Computed values

[r2SCAN] Co at the Σ3 (111)[1-10] symmetric tilt grain boundary in fcc Ir, substituting for Ir 2.2 Å from the boundary plane, one solute atom per 0.77 nm² (remark: this method missed its lab check): segregation energy from substitutional solution in bulk iridium (negative when the solute is bound) = -0.09 eV
[r2SCAN] Ge at the coincidence interface of Ir(111) with O-terminated α-quartz SiO2(0001), substituting on the most open Ir site, one solute atom per 0.83 nm², matched at 13:4 surface cells, rotated by 13.9°, SiO2 strained by -0.4% and -0.4% (remark: not checked against measurements; an idealized interface, with no sites tried inside the SiO2; the partner has distorted; may depend strongly on the coverage): segregation energy from substitutional solution in bulk iridium (negative when the solute is bound) = -1.64 eV
[r2SCAN] Sn segregant at the N-terminated Ir(111)/TiN(111) coincidence interface, areal solute density 1/1.02 nm⁻², commensurate 16:13 surface cells, θ = 13.9°, ε(TiN) = 0.8%, 0.8% (remark: not checked against measurements; an idealized interface, with no sites tried inside the TiN): min E_seg vs. substitutional solute in bulk Ir (E_seg < 0: segregation favored) = -1.42 eV